Calculated properties

[r²SCAN] ordered W0.25Mo0.75Te2 (space group Imm2), at p = 1.5 GPa (remark: doubtful): m_e* = 0.47 mₑ
[r²SCAN] ordered Hf0.5Ti0.5O2 (space group P-4m2) (remark: doubtful): m_e* = 1.19 mₑ
[PBEsol] N4O4Ta3V (space group Cm), at the lattice parameters of Ta3NbN4O4 (remark: doubtful): m_e* = 2.02 mₑ
[GLLB-SC] ordered SnS0.25Se0.75 (space group Pm): m_e* = 0.19 mₑ
[PBE+D3(BJ)] Li6S2ClI (space group P4/mmm) (remark: doubtful): m_e* = 0.37 mₑ
[LDA] BaF6Rb2Zn (space group P4/mmm): m_e* = 0.51 mₑ
[PBEsol] Mg2ZnO3 (space group P-3m1), +2% biaxial strain in the (0001) plane: m_e* = 0.32 mₑ
[LDA] nitratine (NaNO3) (space group R-3c), +0.75% biaxial strain in the (11-20) plane: m_e* = 2.42 mₑ
[r²SCAN] ordered CuIn0.75Al0.25O2 (space group P2/m), under uniaxial strain of +1% in the [001] direction, other dimensions fixed: m_e* = 0.50 mₑ
[r²SCAN] ordered Sr0.5Ca0.5ZrO3 (space group Cmmm), at the lattice parameters of BaCaZr2O6: m_e* = 0.57 mₑ
[PBEsol] Al2InScSe6 (space group R3) (remark: doubtful): m_e* = 0.16 mₑ
[PBEsol] Ba2TiSnO6 (space group P4/mmm) (remark: doubtful): m_e* = 0.66 mₑ
[r²SCAN] beta-CrO4P, +3% equibiaxial strain in (001) (remark: not the ground state): m_e* = 1.28 mₑ
[WC] LaLuO6Y2 (space group Pm), -2% [010] uniaxial strain: m_e* = 0.94 mₑ
[GLLB-SC] HfPtS4 (space group P2/m), +0.8% biaxial strain in the (001) plane (remark: doubtful: the k-points may have missed a band edge, or a crossing of bands): m_e* = 0.46 mₑ
[LDA] GeSi5 (space group P3m1), under uniaxial strain of +2% in the [0001] direction, other dimensions fixed: m_e* = 0.27 mₑ